Simulation summary

According to DFT (PBEsol), Na9PTe3 [Pm-3m] (remark: doubtful) has an average high-frequency dielectric constant of 5.443 and a long-wavelength refractive index n∞ averaged over polarisation directions of 2.333. According to MACE-MPA-0 (machine-learned potential), 3R-CaGe2 has a bulk modulus K of 56 GPa. According to DFT (r2SCAN), ScPd4ZnGa2 [P4/mmm] (P4/mmm order with 67% unlike pairs) has a volume of 15 Å³ per atom. According to hybrid DFT (HSE06), strontium calcium oxide (Sr3CaO12) [C2] (applied [010]–[001] shear of +3.6%) has a calculated minimum direct band gap of 4.540 eV and a reciprocal of the direction-averaged inverse hole effective mass of 2.183 m_0. According to MACE-MPA-0 (machine-learned potential), tantalum molybdenum tungsten carbide (Ta3MoW2C3) [P3m1] has a lowest optical-branch frequency at the BZ center (negative for an imaginary mode) of 51.87 cm⁻¹. According to DFT (PBEsol), Ba3SrPd4Te4 [C2] (-0.75% biaxial strain in the (010) plane) (remark: doubtful: the gap is so narrow that the bands may be inverted) has an electron effective mass of 0.17 m_0. At the r2SCAN+D3(BJ) level, C24H20ClNO2Te2 [P-1] shows a lowest optical-branch frequency at the BZ center (negative for an imaginary mode) of 28.77 cm⁻¹. According to DFT (PBEsol), Cu2ZnGa2S5 [Cm] (-1.2% biaxial strain in the (010) plane) has a reciprocal of the direction-averaged inverse hole effective mass of 0.641 m_0, an energy difference ΔE with respect to the unstrained lattice of 2.752 meV/atom and a half-trace of the in-plane stress tensor (compression negative) of -1.891 GPa. According to PET-OMAD-S (machine-learned potential), BaRuN3 [C2/m] has a Debye temperature from elastic constants of 241.6 K. At the PET-OMat-S (machine-learned potential) level, Cd6ZnS2Se5 [R3m] shows an elastic stiffness c44 of 14.87 GPa, a νH of 0.341, a polycrystalline longitudinal elastic wave velocity vl of 3.721 km s⁻¹, a polycrystalline shear wave velocity of 1.830 km s⁻¹ and a Debye temperature from elastic constants of 201.7 K. At the MACE-MPA-0 (machine-learned potential) level, Nb2ZrSeTe5 [P3m1] (remark: doubtful: it includes the strain energy of another functional's geometry) shows a ΔEf of -0.6 eV/atom. At the DFT (LDA) level, Ti3MoAl2 [Cmmm] shows a calculated band gap Eg of 0.0 eV. At the GFN1-xTB (tight binding) level, In3Al3P4As2 [P3m1] (+1% biaxial strain in the (0001) plane) shows a volume of 24 Å³ per atom. At the revPBE0 level, lead beryllium zinc selenide (PbBeZn2Se4) [P3m1] shows a calculated minimum direct band gap of 2.635 eV. At the DFT (PBEsol) level, PbZrO3 [Amm2] (-1.5% uniaxial strain along [001]) shows an electron effective mass of 0.33 m_0. According to DFT (r2SCAN), Hf7AlC2N2 [Pmm2] (under 16 GPa) has a volume of 14 Å³ per atom.